Simulation summary

| Crystal | Space group | Theory | ΔE$_{f}$ [eV/atom] |
|---|---|---|---|
| Co1 Mn1 Nb1 | Imma | DFT-r2SCAN | -0.1 |
| Al1 Fe1 Ni14 | Amm2 | DFT-r2SCAN | -0.1 |
| Sc1 Se4 Ti2 | C2/m | DFT-r2SCAN | -1.6 |
| Au2 Br1 H3 Rb6 | C2/m | r2SCAN+rVV10 | -0.5 |
| hexagonal Laves phase VBe$_{2}$ | - | DFT-r2SCAN | -0.2 |
| Au2 P2 Rb2 S6 | C2/m | r2SCAN+rVV10 | -0.7 |
| Mn5 Rh6 Ti1 | Cmmm | DFT-r2SCAN | -0.6 |
| Cu1 Se2 Zn1 | P3m1 | DFT-r2SCAN | -0.5 |
| Po3 U1 | P2$_{1}$/m | r2SCAN+rVV10 | -0.5 |
| Al1 Cr2 W1 | Imm2 | DFT-r2SCAN | 0.0 |
| NaP15 | P-1 | r2SCAN+rVV10 | -0.1 |
| NaCaVF6 | P42nm | r2SCAN+U | -3.5 |
| As2 Cd1 Mg2 | P3m1 | DFT-r2SCAN | -0.6 |
| Tl3Bi2SbSe6 | C2/m | r2SCAN+rVV10 | -0.5 |
| V5Ru6Ga | Cmmm | DFT-r2SCAN | -0.4 |
| K2 Np1 O6 Tb1 | Fm$\bar{3}$m | DFT-r2SCAN | -2.9 |